Within MACE-MPA-0 (machine-learned potential), PbSrSn2O6 [No. 121] is found to have a formation energy of -2.0 eV/atom.

BeSeO4 (beryllium selenate) [No. 82] was studied in rSCAN (remark: doubtful: it includes the strain energy of another functional's geometry), where its formation energy equals -1.4 eV/atom. In experiments on BeSeO4 (phase not stated), the formation enthalpy is -890.36 kJ/mol (298.15 K).

TiTaNb2N4 [No. 123] was studied in SevenNet-0 (machine-learned potential) (remark: doubtful: it relaxed to a cell whose proportions differ from the given one's by over 8%), where its formation energy equals -1.1 eV/atom.

BaPbTi2O6 [No. 225] was studied in MACE-MPA-0+D3(BJ) (machine-learned potential), where its formation energy equals -2.9 eV/atom.

SnGeSSe [P3m1] was studied in DFT-PBE, where its formation energy equals -0.3 eV/atom.

Within DFT-PBE, Y2Pt2BiSb [No. 160] is found to have a formation energy of -1.1 eV/atom.

Within DFT-PBE, BaLu2Ti [P-6m2] (remark: doubtful: it includes the strain energy of another functional's geometry) is found to have a formation energy of 0.4 eV/atom.

Sn3GeSi3 [No. 8] was studied in DFT (LDA), where its formation energy equals 0.1 eV/atom.